formula; space group; system; functional; remark; result
HfO2; Pca21; Si on Hf's site, net spin 1 μB at charge +1 and 0 μB at charge 0; HISS; such values missed their lab check; "Franck–Condon relaxation energy in charge state +1 after a vertical transition from charge state 0 1.82 eV; S_HR in charge state +1, from the geometry of charge state 0 52; effective phonon energy ħΩ in charge state +1, along the +1/0 configuration coordinate 32 meV; Franck–Condon relaxation energy in charge state 0 after a vertical transition from charge state +1 1.86 eV; S_HR in charge state 0, from the geometry of charge state +1 59; effective phonon energy ħΩ in charge state 0, along the +1/0 configuration coordinate 28 meV"
hafnium diboride; P6/mmm, hexagonal; vacancy-assisted tin migration, on the Hf sublattice, in a pair with one Hf vacancy; PBEsol on r²SCAN geometries; "the same calculation in r2SCAN missed its lab check; may not be converged with the cell's size; an upper bound"; activation energy of diffusion at a fixed vacancy concentration 5.23 eV
As vacancy complexed with 2 H near the Al₂O₃/As-terminated GaAs(001) heterointerface; -; 0.7 Å into the GaAs from its upper (001) interface with Al₂O₃, arsenic-terminated (interface 1); r²SCAN; "one site in one model; this method missed its lab check"; "Ga–H interatomic distance, q = -1 1.575 Å; harmonic ν(Ga-H) at charge state -1 1809 cm-1; fundamental Ga-H stretch frequency (anharmonic), charge state -1 1729 cm-1; harmonic ω(Ga-D) at charge state -1 1289 cm-1; anharmonic Ga-D stretch wavenumber at charge state -1 1248 cm-1"
clean (111) surface of nickel; -; "N atom (in H3N2; bonded to 2 H and N, and to Ni of the surface) of the adsorbed product of the step N2H4 → NHNH2* + H* (N2H4 dissociates at a bond to H), adsorption density 1.20 nm⁻²"; r²SCAN on r²SCAN+rVV10 geometries; the product may have lower forms; "N Bader charge (ground state) -0.82 e; atoms-in-molecules (AIM) charge on N with the core vacancy present and its charge counted -0.97 e; gain in QTAIM electron population of the adsorbate due to the core hole (exaggerates the charge transfer) 0.59"
the aqueous equilibrium [Fe(C2H4NO2)2(H2O)2]⁺ + C2H4NO2⁻ ⇌ [Fe(C2H4NO2)3] + 2 H2O; -; ligand, in any protonation state: glycinate; ωB97M-V/SMD//B3LYP-D4 with no outer waters; "this method missed its lab check; the method's mean absolute error on like measurements is 9.3 log units"; "log K for binding at 25 °C 16.2; standard reaction free energy ΔG° at 25 °C -92.4 kJ/mol"
gaseous Co(PF3)2; -; name: bis(trifluorophosphine)cobalt; binary-encounter-Bethe (BEB) theory on G0W0 levels//ωB97X-D3(BJ); not checked against measurements; "σ_ion (total, electron impact, 8 eV) 0.0569 Å²; σ_ion (total, electron impact, 10 eV) 0.524 Å²; σ_ion (total, electron impact, 12 eV) 1.06 Å²; σ_ion (total, electron impact, 15 eV) 1.91 Å²; σ_ion (total, electron impact, 20 eV) 4.03 Å²; σ_ion (total, electron impact, 30 eV) 8.72 Å²"
Mg solute atom at the [001] symmetric tilt Σ5 (310) grain boundary in face-centred cubic Rh; -; 0.91 nm² per solute atom; PBEsol; only its sign in r2SCAN was checked against measurements; Rice-Wang change in cleavage work per impurity atom (negative when embrittling), impurity left in place on cleavage -0.27 eV
bulk solid phase of GaF₃; R-3c; etch reaction GaF3(s) + DME(g) → GaF3(DME)(g) (DME = 1,2-dimethoxyethane); ωB97M-V//r²SCAN+rVV10; only r2SCAN+rVV10 has a lab check's verdict; ΔE_overall per atom removed 1.23 eV
Pt; Fm-3m; Si on Pt's site at the coherent twin boundary on (111); PBEsol on r²SCAN geometries; "not checked against measurements; a lower structure may be missing"; segregation energy at the site closest to the fault plane (negative = bound) 0.108 eV
rhodium aluminide; Pm3̄m, cubic; vacancy-assisted manganese migration, Al-site species + V_Al pair, chemical-potential range cut off by elemental precipitation or spontaneous vacancies, stability against other compounds not imposed; PBEsol on r²SCAN geometries; "the same calculation in r2SCAN missed its lab check; diffusion in real samples may be far faster"; "Q with thermal equilibrium vacancies (Rh-rich limit) 2.82 eV; Q with thermal equilibrium vacancies (Al-rich limit) 4.75 eV"
iridium monosilicide; Pnma, orthorhombic; interstitial chlorine atom, lowest-energy site, Cl referenced to HCl with H₂ as by-product; r²SCAN+rVV10 on rescaled r²SCAN geometries; "not checked against measurements; the small cell strains the interstitial, raising its energy"; "solution energy without ZPE correction 5.67 eV; heat of solution with the ZPE correction calculated in r2SCAN 5.69 eV"
parallel bilayer of GaSe-type InS on ZrSe2 in AbC CaaC stacking; -; site order bottom to top, uppercase = anion, coherently strained layers; optB86b-vdW; not checked against measurements; electrostatic potential step Δφ across the slab (vacuum above minus below) 76.7 mV
In-Zn-O in the amorphous phase (In:Zn at. ratio 2:1); -; "In atom (with a share of the trapped electrons; neighbours O at 2.11, 2.14, 2.17 and 2.19 Å; nearest metal In at 2.92 Å; 4.39 Å from the defect) at interstitial H (charge -1; as a hydroxyl; nearest metals Zn at 2.5 Å, Zn at 2.6 Å, Zn at 2.6 Å, In at 2.7 Å and In at 2.8 Å)"; r²SCAN; "such values missed their lab check, which had only other elements; a learned potential made the glass; it may ionize in a larger cell; metals trap two of the electrons, and in HSE06 such forms are almost never as stable as charge +1"; "QCC C_Q for In-115 135 MHz; asymmetry parameter of the nuclear quadrupole interaction 0.28"
amorphous In-Zn oxide (In:Zn = 1:5); -; "O atom (neighbours Zn at 1.89 Å (which has 4 O), Zn at 1.94 Å (4 O), Zn at 1.96 Å (3 O), Zn at 2.04 Å (5 O); 2.79 Å from the defect) at interstitial H (charge -1; as H on metal; nearest metals Zn at 1.7 Å, Zn at 1.7 Å, Zn at 2.9 Å, Zn at 3.1 Å and Zn at 3.2 Å)"; LAK on r²SCAN geometries; "such values missed their lab check; a learned potential made the glass; usually not the lowest form at this charge"; "¹⁷O quadrupolar coupling constant C_Q 2.42 MHz; asymmetry parameter of the nuclear quadrupole interaction 0.70"
AlCl₃* → AlCl₂* + Cl* step on Al/Sc-terminated Al₃Sc(111) carrying 2.5 preadsorbed acetylacetonate (acac) ligands per nm²; -; 2.03 nm² cell, acac: acetylacetonate; optB88-vdW//rev-vdW-DF2; "the same calculation in rev-vdW-DF2 missed its lab check on clean surfaces' barriers; the layer rearranges into a higher form than its reference, and a lower one may exist; the barrier may be too high, as the path starts above the reactants' lowest state"; E_a from the adsorbed reactant 0.63 eV
tantalum(IV) carbide; Fm3̄m, cubic; random substitution of tantalum by copper, defect-to-lattice-site ratio 12.0:100, corresponding to 24% of the tantalum positions; PBEsol; not fully relaxed; "closest Cu···Cu contact 2.67 Å; smallest separation between any copper atom and its nearest tantalum neighbour 2.76 Å; smallest separation between any copper atom and its nearest carbon neighbour 1.95 Å; closest Ta···Ta contact 3.00 Å; smallest separation between any tantalum atom and its nearest carbon neighbour 2.05 Å; closest C···C contact 2.32 Å"
Co(CO)₂(NO) + HBr → CoHBr(CO)₂(NO) (gas phase, oxidative addition); -; -; ωB97M-V//ωB97X-D3(BJ); "this method missed its lab check on transition metals' reaction enthalpies; spin-contaminated; the path may end in a higher isomer of the product"; "H(products) − H(reactants) at 298 K -44.6 kJ/mol; Gibbs free energy of the products relative to the reactants at 100 °C and 1 bar 12.1 kJ/mol; Gibbs free energy of the products relative to the reactants at 200 °C and 1 bar 27.9 kJ/mol; Gibbs free energy of the products relative to the reactants at 300 °C and 1 bar 43.7 kJ/mol; Gibbs free energy of the products relative to the reactants at 400 °C and 1 bar 59.4 kJ/mol"
In-Zn-O in the amorphous phase (In:Zn at. ratio 1:3); -; "O atom (bonded to 1 In and 3 Zn; 2.93 Å from the defect) at an O vacancy holding two H (charge +2; as one H on metal and a hydroxyl; the missing O was bonded to 4 Zn; nearest metals Zn at 1.9 Å, Zn at 1.9 Å, Zn at 2.1 Å, Zn at 3.2 Å and Zn at 3.4 Å)"; r²SCAN; "such values missed their lab check; a learned potential made the glass; the sign means little, as η is near 1"; "¹⁷O quadrupolar coupling constant C_Q 2.20 MHz; asymmetry parameter of the nuclear quadrupole interaction 0.93"
amorphous In-Ga oxide (In:Ga = 2:1); -; In atom (bonded to 5 O at 2.08 to 2.27 Å), defect-free, quenched sample 3; LAK on r²SCAN geometries; "such values missed their lab check, which had only other elements; a learned potential made the glass"; QCC C_Q for In-115 333 MHz
an O vacancy near the interface of Al2O3 on As-terminated In0.5Ga0.5As(001); -; 1.3 Å into the amorphous Al2O3 from interface 2, the lower As-terminated (001) face of In0.5Ga0.5As against Al2O3, at a site bonded to 3 Al; HSE06; "one site in one model; includes a wider rearrangement of the stack; not converged with the cell's size; a lower structure may be missing; this method missed its lab check"; "(+2/0) charge transition level above the VBM of In₀.₅Ga₀.₅As 0.34 eV; depth of the (+2/0) level below the In₀.₅Ga₀.₅As conduction band minimum 0.18 eV; thermodynamic transition level ε(+2/0) relative to the valence band maximum of amorphous Al₂O₃ 3.97 eV; CTL (+2/0) depth below the a-Al₂O₃ CBM 1.46 eV"
In-Zn-O in the amorphous phase (In:Zn at. ratio 1:2); -; "In atom (neighbours O at 2.04, 2.09, 2.09, 2.21 and 2.26 Å; nearest metal Zn at 2.94 Å; 2.78 Å from the defect) at interstitial H (charge +1; as a hydroxyl; nearest metals Zn at 2.3 Å, Zn at 2.4 Å, Zn at 2.5 Å, In at 2.6 Å and Zn at 2.7 Å)"; HSE06 on r²SCAN geometries; "such values missed their lab check, which had only other elements; a learned potential made the glass; includes a lasting rearrangement of the glass; the sign means little, as η is near 1"; "QCC C_Q for In-115 246 MHz; asymmetry parameter of the nuclear quadrupole interaction 0.98"
amorphous phase of InGaZnO₄ (3 K/ps quench); -; "O atom (neighbours Zn at 1.89 Å (which has 4 O), Zn at 1.95 Å (5 O), Zn at 2.05 Å (3 O), In at 2.11 Å (4 O); 2.52 Å from the defect) at an O vacancy holding one H (charge +1; as H on metal; the missing O was bonded to 2 In and 2 Zn; nearest metals Zn at 1.9 Å, In at 2.0 Å, Zn at 2.3 Å, In at 2.4 Å and Ga at 3.4 Å)"; HSE06 ΔSCF on r²SCAN geometries; "not checked against measurements; a learned potential made the glass; without the cell's charged background, about 0.2 eV higher per unit of positive charge"; O 1s core-level binding energy shift relative to the O average in the defect-free film 0.17 eV
amorphous SiO2 with 4.1 OH per nm²; -; "band of the torsion of OH bonded to Si (mixed with the motion of the slab's own bonds; skeletal bend at Si bonded to four O; one mode per cell) at the reacting site after the step O-H* + SiMe3(NEt2) → O-SiMe2(NEt2)* + CH4, 1.5 nm² cell"; r²SCAN+rVV10; "such values missed their lab check in r2SCAN+rVV10; one small patch, and a learned potential made the glass; the product may have lower forms; less sure, as it couples to atoms that were held"; vibrational frequency in the harmonic approximation 787 cm-1
Si–H bond cleavage in the silicon cluster model SiH(SiH₃)F-H by OH⁻ in aqueous solution; -; associative attack at 1 molar etchant, with 3 more water molecules included explicitly; LC-ωPBE-D3(BJ)/SMD//B3LYP-D4; "this method missed its lab check; no saddle was found, so a constrained structure stands in for it"; "relative Gibbs energy of TS1 (Si-O bond forming and H transfer, 25 °C, separated reactants taken as zero) 30.4 kJ/mol; Gibbs energy of the Si–H cleavage transition state (TS2) at 25 °C measured from the reactants at infinite separation 25.3 kJ/mol"